DD-PBE0 on HSE06 geometries predicts that the (Ni_i–Se_Si) defect complex in diamond cubic silicon (charge +1, spin 1/2, about Cs symmetry, nucleus: Si with 4 Si at 2.35 to 2.36 Å, 7.89 Å from the atom with the most spin, mean of 2 alike) (remark: probably depends on the cell's size; the isotropic part lacks core polarization) has an isotropic ²⁹Si hyperfine parameter A_iso of -10.8 MHz and an anisotropic part b of the silicon-29 hyperfine interaction (where A∥ = a + 2b) of -0.87 MHz.